Simulation summary

r2SCAN + transition-state theory with a kT/h prefactor run on SiO₂/Si₀.₅Ge₀.₅(001) strained to Si, Si dangling bond (backed by two Si and one Ge, a centre of the Pb family) near the interface, 0.9 Å into the Si0.5Ge0.5 from interface 1, total charge 0, reaction: Si-H + H2O → Si-OH + H2 (remark: one path at one site in one model; not checked against measurements) finished: decadic logarithm of the ZPVE-corrected rate constant of the reverse reaction in s⁻¹ at 125 °C = -10.3, decadic logarithm of the ZPVE-corrected rate constant of the reverse reaction in s⁻¹ at 400 °C = -0.6
r2SCAN + transition-state theory with a kT/h prefactor run on AsGaIn≡As• centre near the interface of Al₂O₃ on As-terminated In₀.₅Ga₀.₅As(001), 1.4 Å into the In0.5Ga0.5As from interface 2, the lower As-terminated (001) face of In0.5Ga0.5As against Al2O3, total charge 0, reaction: As-H + H2O → As-OH + H2 (remark: one path at one site in one model; an end point may not be fully relaxed; may include a change elsewhere in the stack; more than one step, with one saddle converged; not checked against measurements) finished: decadic logarithm of the ZPVE-corrected rate constant of the reverse reaction in s⁻¹ at 125 °C = 7.3, decadic logarithm of the ZPVE-corrected rate constant of the reverse reaction in s⁻¹ at 400 °C = 9.8
HISS + transition-state theory with a kT/h prefactor run on V_N near the Si₃N₄/Al₀.₂₅Ga₀.₇₅N interface on the polar faces of Al₀.₂₅Ga₀.₇₅N, 5.8 Å into the Al0.25Ga0.75N from interface 2, the N face, (000-1), of Al0.25Ga0.75N against Si3N4, total charge +2, reaction: H in the N vacancy → the vacancy + H on a nearby anion (remark: one path at one site in one model; the products have a lower arrangement; not checked against measurements) finished: decadic logarithm of the ZPVE-corrected rate constant of the reverse reaction in s⁻¹ at 125 °C = 4.1, decadic logarithm of the ZPVE-corrected rate constant of the reverse reaction in s⁻¹ at 400 °C = 8.0
r2SCAN + transition-state theory with a kT/h prefactor run on a Si dangling bond (backed by one Ge, one O and one Si) near the interface of HfO2/SiO2 on Si0.5Ge0.5(001) strained to Si, 0.4 Å into the Si0.5Ge0.5 from interface 4, the lower (001) face of Si0.5Ge0.5 against SiO2, total charge +1, reaction: Si-H → bare Si + H in a nearby bond (remark: one path at one site in one model; the same calculation in HSE06 missed its lab check) finished: decadic logarithm of the ZPVE-corrected rate constant of the reverse reaction in s⁻¹ at 125 °C = 2.5, decadic logarithm of the ZPVE-corrected rate constant of the reverse reaction in s⁻¹ at 400 °C = 7.0